First-principles data

## low-density amorphous InGaZnO4 (4.75 g/cm³), O atom (bonded to 2 In and 2 Zn; 2.98 Å from the defect) at an O vacancy (charge 0; the missing O was bonded to 2 In, 1 Ga and 1 Zn; nearest metals Ga at 2.0 Å, Zn at 2.5 Å, In at 2.6 Å, In at 2.9 Å and Zn at 3.3 Å)
HSE06 on r2SCAN geometries results
remark: such values missed their lab check; a learned potential made the glass; the sign means little, as η is near 1
¹⁷O C_Q: -2.75 MHz

## freestanding 1T-ZrS2 monolayer with one H adatom
rev-vdW-DF2 results
remark: depends on the cell's size; not checked against measurements
neutral defect formation energy referenced to H2 gas: 0.63 eV

## ZrCl4 on clean β-Mo2N(001), molecular adsorption, coverage 0.69 nm⁻²
r2SCAN+rVV10 results
remark: the surface is metastable, as it has a lower form
closest bonding distance of adsorbate Zr to surface Mo: 2.94 Å
closest bonding distance of adsorbate Cl to surface Mo: 2.52 Å
largest Δr(Zr–Cl) upon adsorption: 0.197 Å

## otherwise H-saturated Si(110), reaction H2S(g) → SH* + H* (dissociative adsorption) at two bonded surface atoms (bare Si and bare Si), 1.25 nm² slab cell
rev-vdW-DF2//r2SCAN+rVV10 results
remark: r2SCAN+rVV10 missed its lab check on barriers
activation barrier relative to the adsorbed state: 0.17 eV
ETS relative to separated reactants: -0.63 eV
Ea,rev: 1.91 eV

## an isolated pair of neutral S and Cr atoms, lowest electronic state found, relative to the separate atoms
scalar-relativistic ωB97M-V results
remark: not checked against measurements
interaction energy ΔE_int at 0.5 Å: 803.7 eV
interaction energy ΔE_int at 0.6 Å: 473.7 eV
interaction energy ΔE_int at 0.7 Å: 290.3 eV
interaction energy ΔE_int at 0.8 Å: 173.9 eV
interaction energy ΔE_int at 0.9 Å: 104.0 eV
interaction energy ΔE_int at 1 Å: 63.84 eV

## α-cristobalite SiO2(101) surface with 4.9 single silanol groups per nm², Si atom (in a molecule with no bond to the surface; bonded to N and 3 C) of intact adsorbed trimethyl(pyrrolidino)silane, 0.61 nm⁻² coverage
r2SCAN+rVV10 results
Si–N bond length: 1.77 Å
minimum Si–C bond length: 1.86 Å
maximum Si–C bond length: 1.87 Å
height along the surface normal, measured from the adsorbate-free slab's topmost heavy atom: 2.2 Å

## dissociation of adsorbed Cp into adsorbed cyclo[CCHCHCHCH] and an adsorbed H atom on Mo(321)
harmonic transition-state theory on r2SCAN+rVV10//rev-vdW-DF2 results
remark: the same calculation in rev-vdW-DF2 missed its lab check on barriers
log10 of the forward rate coefficient in s⁻¹ at 200 °C: 6.6
log10 of the forward rate coefficient in s⁻¹ at 300 °C: 7.7
log10 of the forward rate coefficient in s⁻¹ at 400 °C: 8.4
lg(k_rev/s⁻¹) at 300 °C, site-normalised, unit coverages: 4.0

## EtCp-covered Ru(10-15), simulation cell of 1.35 nm² in the surface plane
rev-vdW-DF2 results
WF at 0.7 per nm²: 4.26 eV
Δq_Bader per adsorbate (mean, negative for electron gain) at 0.7 nm⁻²: -0.34 e
WF at 1.5 per nm²: 3.87 eV
Δq_Bader per adsorbate (mean, negative for electron gain) at 1.5 nm⁻²: -0.35 e
WF at 2.2 per nm²: 3.68 eV
Δq_Bader per adsorbate (mean, negative for electron gain) at 2.2 nm⁻²: -0.37 e